formula & symmetry & case & functional & remark & result \\
\hline
Ca$_{2}$LuO$_{6}$Sb & R$\bar{3}$ & (11$\bar{2}$0) slab, 8.6 Å thick film & HSE06 & - & mean distance to the nearest neighbour 2.039 Å; distance between the film's outermost nuclei 7.461 Å; shortest distance between two atoms 1.896 Å \\
HfNZr$_{2}$ & R$\bar{3}$m & (11$\bar{2}$0) slab, 8.0 Å thick film & HSE06 & doubtful: it includes the strain energy of another functional's geometry & surface energy 2.03 J/m² \\
Ge$_{2}$IrLaMg & I$\bar{4}$m2 & (100) slab, 10.4 Å thick film & HSE06 & - & density of states within about 0.2 eV of the Fermi level 0.375 states/eV per atom \\
CaSr$_{5}$ & P4/mmm & - & r2SCAN & - & volume 53.6 Å³ per atom \\
2H-SnS2 & P-3m1 & neutral Sn vacancy, 27-atom cell & r²SCAN+D3(BJ) & - & mean outward shift of the defect site's first shell of neighbours -0.070 Å; largest shift of a host atom 0.074 Å \\
AlCo$_{2}$Cu$_{2}$ & I4/mmm & - & HSE06 & - & theoretical band gap 0.00 eV \\
InPtSr & P$\bar{6}$2m & - & SevenNet-0 (machine-learned potential) & - & energy of formation -0.78 eV per atom \\
Cs2PdH4 & P42/mnm & (100) surface, 9.2 Å film & BEEF-vdW & - & electron affinity 1.81 eV \\